Compound; Space group; Case; Theory; Remark; Lowest plasmon energy (best-conducting or mean polarization) [eV]
hexagonal SrNi₅; P6/mmm; wavelength: 633, thickness: 10; r2SCAN, for the best-conducting or the mean polarisation; -; 7.48
hexagonal YCo₃Zn₂; P6/mmm; wavelength: 633, thickness: 10; r2SCAN, for the best-conducting or the mean polarisation; above a zero of ε1 at 3.73 eV that is too damped to count; 13.82